First-principles data

transition-state theory on HSE06-D3(BJ)//r²SCAN+rVV10 (no better than guessing on published processes) predicts that the initial uptake of HfCl4 with no inhibitor on Si(110) bearing one H per top Si atom, paired against amorphous SiO₂ with an OH coverage of 4.1 nm⁻² (precursor gas at 10 Pa) (remark: r2SCAN+rVV10 missed its lab check on sticking probabilities; first steps on ideal surfaces, not a film's selectivity; one patch of a glass that a learned potential made; the limits are for a further step that takes 1 s or no time; the slab has a lower form; this approach missed its lab check on selectivity) has a lower limit of the decimal logarithm of the uptake rate on H-passivated Si(110) relative to that on SiO₂ at 150 °C of -22.7, a lower limit of the decimal logarithm of the uptake rate on H-passivated Si(110) relative to that on SiO₂ at 250 °C of -19.2, a lower limit of the decimal logarithm of the uptake rate on H-passivated Si(110) relative to that on SiO₂ at 350 °C of -16.7, an upper limit of log10 of the precursor uptake rate on H-terminated Si(110) divided by that on SiO₂ at 150 °C of -14.6, an upper limit of log10 of the precursor uptake rate on H-terminated Si(110) divided by that on SiO₂ at 250 °C of -12.6 and an upper limit of log10 of the precursor uptake rate on H-terminated Si(110) divided by that on SiO₂ at 350 °C of -11.2.